Within CHGNet 0.3.0 (machine-learned potential), triclinic BaCdAs2O7 (space group P-1) ((001) in-plane biaxial strain of -1.5%) is found to have a volume of 15.3 Å^3/atom. Within MACE-MPA-0 (machine-learned potential), GeSi2 (space group I-4m2) (+0.5% biaxial strain in the (001) plane) is found to have a volume of 21.4 Å^3/atom.